Calculated properties

Ba2CuO6H6 (P21/c), (010)-oriented surface, H-terminated, with a half-occupied layer of O4H2 and BaH beneath, from the bulk band edges by HSE06 → EA 1.56 eV
Al4BaO7 (Pnma), (010)-oriented surface, BaO-terminated, with Al beneath, from the bulk band edges by r2SCAN → EA 0.99 eV
CuTbS2 (P21/c), (010)-oriented surface, Tb-terminated, with S beneath, from the bulk band edges by HSE06 (remark: 4f levels left out) → EA 1.88 eV
PdMg2F8 (C2/m), (021)-oriented surface, F-terminated, with MgF2 beneath, from the bulk band edges by r2SCAN → EA 7.56 eV